First-principles data

When LaNa3S3 (lanthanum sodium sulfide) (space group #148) is calculated with PET-OMAD-S (machine-learned potential) (remark: without LO-TO splitting), the maximum zone-center phonon frequency (no LO-TO splitting) is 262 cm⁻¹.
We ran DFT-PBEsol on Mn2Rh3Bi intermetallic (space group #164) and found that its crystal density is 11.42 g/cm3, its ⟨d_NN⟩ is 2.613 angstrom, its lattice parameter a is 4.373 angstrom, its lattice parameter c is 5.512 angstrom and its mean Bi-site bond distance (CN = 8) is 2.737 angstrom.
We ran DFT-HSE06 on KAgTlAlS4 (space group I-4) and found that its theoretical band gap is 2.24 eV.
We ran DFT-HSE06 on RuGaCl6 (ruthenium gallium chloride) (space group #148) (-1.5% equibiaxial strain in (0001)) and found that its lattice parameter a is 5.932 angstrom, its lattice parameter c is 16.21 angstrom, its crystal density is 3.867 g/cm3, its ⟨d_NN⟩ is 2.366 angstrom, its shortest bond length from Ga to its first coordination sphere is 2.388 angstrom and its longest Ga–neighbour distance in the first coordination sphere is 2.388 angstrom.
We ran DFT-PBEsol on CsSrH3 (cesium strontium hydride) (space group #221) (uniaxial strain ε = +1% along [001]) and found that its crystal density is 3.327 g/cm3, its ⟨d_NN⟩ is 2.602 angstrom, its shortest bond length from Cs to its first coordination sphere is 3.391 angstrom, its longest Cs–neighbour distance in the first coordination sphere is 3.411 angstrom and its mean strain normal to the load axis is -0.131 %.
We ran SevenNet-l3i5 (machine-learned potential) on ScTi2Mn3 intermetallic (space group #123) and found that its formation energy per atom is -0.24 eV/atom.
When CrSn2O6 (chromium tin oxide) (space group #136) (uniaxial strain ε = -0.8% along [110]) is calculated with DFT-r2SCAN, the magnetic moment per atom is 0.22 μB/atom.
We ran r²SCAN+rVV10 on Ge2BiNbO6 (space group #146) and found that its CBM effective mass is 2.00 m₀.
When MnFeRhGe (space group F-43m) is calculated with DFT-r2SCAN, the volume is 12.6 Å³/atom.
When MnNi3Al2 intermetallic (space group #123) is calculated with OFR2, the theoretical band gap is 0.00 eV.
When RaMgPH (space group #156) is calculated with DFT-PBEsol, the elastic-constant Debye temperature T_D is 266.0 K.
When Cd2Hg2Te3S (space group #1) is calculated with HSE03, the theoretical E_g^dir is 0.560 eV.